First-principles data

According to PBE, tetragonal NiC3N4 (I-42m) (external pressure of 4 GPa) has a lattice parameter a of 3.787 angstrom, a c-axis lattice parameter of 7.176 angstrom, a crystallographic density D_x of 4.865 g/cm^3, a nearest-neighbor distance averaged over all atoms of 1.560 angstrom and a mean distance between the nitrogen site and the 4 closest atoms of 1.622 angstrom.
According to PBE+U, orthorhombic SrCr4O9 (Pmmn) has a lattice parameter a of 3.862 angstrom, a lattice parameter b of 14.20 angstrom and a c-axis lattice parameter of 6.019 angstrom.
At the WC level, trigonal AgTlSe2 (P3m1) (remark: doubtful: it includes the strain energy of another functional's geometry) shows a formation energy per atom of -0.11 eV per atom.
According to PET-OMat-S (machine-learned potential), trigonal HfZr2N3 (P-3m1) has an elastic stiffness coefficient c44 of 161.9 GPa, a VRH Poisson's ratio of 0.268, a longitudinal acoustic velocity (polycrystalline average) of 6.685 km s⁻¹, a polycrystalline transverse sound velocity of 3.762 km s⁻¹ and a Debye temperature Θ_D from the average sound velocity of 544.6 K.
According to PBEsol, tetragonal BaTiO3 (P4mm) (-1.5% biaxial strain in the (100) plane) has a total energy per atom referenced to zero strain of 4.719 meV/atom and a mean biaxial stress (tension positive) of -4.154 GPa.
At the PBE level, rhombohedral WSn3S8 (R-3m) (-2.4% equibiaxial strain in (0001)) shows a V/N of 23.3 A^3/atom.
According to PBE, monoclinic Ga2Al2N3As (Cm) has a calculated bandgap energy of 0.00 eV.
According to PBEsol, orthorhombic In2AlAsSb2 (F222) (+3% equibiaxial strain in (001)) has a longest Al bond length in the first coordination shell of 3.171 angstrom and a lattice strain Δd/d_0 of the (001) planes of -1.986 %.
At the GFN1-xTB (tight binding) level, monoclinic SnGe7Si4 (Cm) (-1.5% equibiaxial strain in (010)) shows a V/N of 23.7 A^3/atom.
According to PBEsol, rhombohedral LiBiPb2O6 (R3) has an orientationally averaged effective hole mass (harmonic average) of 1.907 m_e.
At the PET-MAD-S 1.6 (machine-learned potential) level, trigonal Hg2Sb2Te5 (P3m1) (P3m1 atomic arrangement with 29% mixed pairs) shows a V/N of 31.1 A^3/atom.
At the r2SCAN+D3(BJ) level, orthorhombic Se (Pbam) (remark: doubtful: it includes the strain energy of another functional's geometry) shows a ΔE (vs. P3221 phase) of 181.3 meV/atom.
At the PBE level, Hf3BC2 (I4/mmm) (at 4 GPa) shows a V/N of 12.8 A^3/atom.
According to MACE-MPA-0 (machine-learned potential), Pb2NbTiO6 (P4/mmm) has a minimum optical phonon frequency ω_min at the Γ point (imaginary modes negative) of -71.94 cm^-1.
According to LDA (VWN), tetragonal Ca4P2O (I4/mmm) (lattice parameters set to Ca4As2O values) has a calculated lowest direct band-gap energy E_dir of 1.402 eV.
According to PBEsol, tetragonal SrMnPbBi (I4/mmm) (remark: not the ground state) has a lattice parameter a of 4.500 angstrom, a c-axis lattice parameter of 22.55 angstrom, a crystallographic density D_x of 8.129 g/cm^3 and a nearest-neighbor distance averaged over all atoms of 3.039 angstrom.
According to PET-OMAD-S (machine-learned potential), rhombohedral Ti8C5 (R-3m) (under uniaxial strain of -0.75% in the [0001] direction) has a total energy per atom referenced to zero strain of 0.570 meV/atom and a longitudinal stress in uniaxial tension (+) or compression (−) of -1.609 GPa.
At the PBE level, clinopyroxene MgGeO3 (C2/c) (external pressure of 1.5 GPa) shows an electron band mass of 0.35 m_e.
According to PBEsol, hexagonal Ba3P (P63/mcm) (external pressure of 4 GPa) has a V/N of 34.1 A^3/atom.
At the PBEsol level, cubic In3GaP4 (P-43m) (under uniaxial strain of -1.2% in the [110] direction) shows a minimum optical phonon frequency ω_min at the Γ point (imaginary modes negative) of 63.96 cm^-1.
At the SevenNet-l3i5 (machine-learned potential) level, Ga2AlAsSb2 (P3m1) shows a minimum optical phonon frequency ω_min at the Γ point (imaginary modes negative) of 42.53 cm^-1.
At the PBEsol level, Cu6Hg3As4S12 (R3) (-1.5% uniaxial strain along [0001]) shows a minimum optical phonon frequency ω_min at the Γ point (imaginary modes negative) of 37.26 cm^-1.
According to PBE, Ge2SbBiSe5 (P3m1) has a calculated lowest direct band-gap energy E_dir of 0.166 eV.
According to rev-vdW-DF2, 2H-WTe2 has a calculated bandgap energy of 0.84 eV. Measurements on WTe2 (1T') find a band gap of 0.06 eV (monolayer, film, epitaxial, approximate, spin-orbit gap, STS and ARPES).